The (10-10) surface of Sc3Pd2Zn3 (P-62m) (17.9 Å film) was studied in HISS+SOC, where its vacuum work function equals 3.29 eV.
The (100) surface of Hf4RuRh3 (I4/mmm) (11.3 Å film) was studied in DFT-HSE06, where its vacuum work function equals 4.28 eV.
The (11-20) surface of AgCuAl4 (P3m1) (4.2 Å film) was studied in DFT-HSE06 (remark: doubtful: the cells may differ in a second way, such as a distortion that only some of them made, so their differences needn't come from the stated change), where its vacuum work function equals 4.21 eV.
Within r²SCAN+D3(BJ), La3Zn2Ga(100) (Cmmm, #65) (5.2 Å film) is found to have a vacuum work function of 2.67 eV.
Ti6Ta2Mo(0001) (P-3, #147) (8.4 Å film) was studied in N12, where its vacuum work function equals 3.05 eV.
AuCu(100) (I41/amd, #141) (11.3 Å film) was studied in vdW-DF3-opt2, where its vacuum work function equals 4.97 eV.
ScTi2PtN(100) (I4/mcm, #140) (11.4 Å film) was studied in DFT-HSE06, where its vacuum work function equals 3.08 eV.
Zr4IrGa(100) (I422, #97) (16.5 Å film) was studied in r²SCAN-L, where its vacuum work function equals 3.26 eV.
Within DFT-PBEsol, the (100) surface of GaAlAs2 (Imm2) (7.4 Å film) is found to have a vacuum work function of 5.37 eV.
Within DFT-r2SCAN, Co4Ni3(0001) (P63/m, #176) (4.0 Å film) is found to have a vacuum work function of 4.93 eV.
A (111) film of TiAl3 (about 11 Å thick, with Co for the outermost Al) was studied in DFT-PBEsol, where its vacuum work function equals 4.19 eV.
MgPd2(100) (Pnma, #62) (10.9 Å film) was studied in TM, where its vacuum work function equals 4.39 eV.